First-principles data

[HISS] NbRh in P4/mmm, antimony-on-rhodium substitution (Sb_Rh), on 1 of 16 sublattice sites: N(E) within ~0.4 eV of EF = 0.569 states/eV per atom
[HSE06] Ca2CuGe2 in C2/m, tantalum-on-calcium substitution (Ta_Ca) (11-fold site), on 1 of 12 sublattice sites: substitution energy = 2.28 eV
[HSE06] Li3ClI2 in Imm2, tellurium-on-iodine substitution (Te_I), on 1 of 10 sublattice sites: calculated largest energy gap near the Fermi level = 2.932 eV, calculated energy separation between the highest filled and lowest empty states = 1.645 eV, total spin moment ms of the cell = 1 Bohr magnetons, maximum spin magnetic moment on a single atom = 0.485 Bohr magnetons
[LDA] Li2HgBr4 in I-4: heat of formation = -1.33 eV atom⁻¹
[r²SCAN] Cs2ThI6(0001) in P-3m1, 20.5 Å thick: E_surf = 0.04 J m-2
[HISS] IrNiCuAl(110) in F-43m, 8.2 Å thick: N(E) within ~0.2 eV of EF = 0.342 states/eV per atom
[PBEsol] Ca5Ge3 in I4/mcm, silicon-on-germanium substitution (Si_Ge) (8-fold site), on 1 of 12 sublattice sites: substitution energy = 0.50 eV
[mBEEF] Rb3K3Pd3SiC5 in P31m, middle pair (remark: doubtful: it includes the strain energy of another functional's geometry): pair interaction energy E_int (negative values indicate attraction) = 0.941 eV
[r²SCAN] TaVMo6 in P4/mmm, scandium-on-tantalum substitution (Sc_Ta), on 1 of 4 sublattice sites: substitution energy = 1.01 eV
[PBEsol] W2Co3Pt4(100) in C2/m, 12.1 Å thick: vacuum work function = 4.38 eV
[PBEsol] AlB2-type HfB2 in P6/mmm, chromium-on-hafnium substitution (Cr_Hf), 25% Cr-doped: N(E) within ~0.4 eV of EF = 0.327 states/eV per atom
[sX-LDA] LaCuS2 in Pnma: calculated lowest direct band-gap energy E_dir = 2.587 eV
[HSE06] Ti4AlSb(110) in C2/m, 10.2 Å thick: vacuum work function = 2.94 eV
[PBEsol] Y5Zn in P4/mmm: B0 = 46 GPa
[r2SCAN+rVV10] CrF5 in Pbcm, oxygen-on-fluorine substitution (O_F) (site 3 of 4), on 1 of 20 sublattice sites: total spin moment ms of the cell = 3 Bohr magnetons, maximum spin magnetic moment on a single atom = 0.879 Bohr magnetons
[r²SCAN] GaAl2N3(010) in Cc, 9.4 Å thick: VBM depth below vacuum = 5.91 eV
[PBEsol] monoclinic Cu2SiS3: minimum interatomic distance = 2.106 Å
[r²SCAN] Cr5Al8 in R3m (remark: doubtful): heat of formation = -0.05 eV atom⁻¹ [expt.: formation enthalpy = -0.157 eV/atom (γ2)]
[PET-OMat-S (machine-learned potential)] SrPb4Se2S3 in Immm: heat of formation = -0.86 eV atom⁻¹
[r²SCAN] Mg2HgSe3(010) in Cc, 12.7 Å thick: electron affinity χ = 4.25 eV
[LDA] BiMnSe3 in P21/m: magnetization M = 0.64 Bohr magnetons per atom
[r²SCAN] ScRu2Ge2 in I4/mmm, neutral ruthenium vacancy (V_Ru), 25-atom supercell: N(E) within ~0.4 eV of EF = 0.566 states/eV per atom
[TASK] MoTe2 in P-6m2, 2D slab, 3-layer-thick film: conduction-band effective mass = 0.55 m_e
[vdW-DF3-opt2] Nb4AsP3 in Pmm2: calculated energy separation between the highest filled and lowest empty states = 0.000 eV
[r²SCAN] CaLa2Ni4Ga2 in C2/m, (010) surface, 6.2 Å film: mean nearest-neighbor separation = 2.497 Å, z_max − z_min of the slab's atomic positions = 4.532 Å, minimum interatomic distance = 2.294 Å
[PBEsol] Ca2ZnO3(100) in Immm, 9.7 Å thick: calculated lowest direct band-gap energy E_dir = 1.598 eV
[r²SCAN] Ni2CuAl4 in R-3m, (11-20) surface, 10.1 Å film: N(E) within ~0.2 eV of EF = 0.355 states/eV per atom
[HLE16] ZrSeHI in R3m, 2D slab, 2-layer-thick film (remark: doubtful): VBM depth below vacuum = 4.60 eV
[HSE06] Sc3NiZn2(110) in P4/mmm, 9.1 Å thick: vacuum work function = 3.74 eV
[HSE06] MgCdZn2Te4(11-20) in P3m1, 8.8 Å thick: mean nearest-neighbor separation = 2.670 Å, z_max − z_min of the slab's atomic positions = 7.486 Å, minimum interatomic distance = 2.581 Å
[vdW-DF-cx] Pd8AuIn2 in C2/m, (100) surface, 13.4 Å film: vacuum work function = 4.39 eV
[PET-MAD-S 1.6 (machine-learned potential)] Ba2CuGa7 in Cmm2, indium-on-gallium substitution (In_Ga) (site 2 of 5), on 1 of 21 sublattice sites: substitution energy = 0.16 eV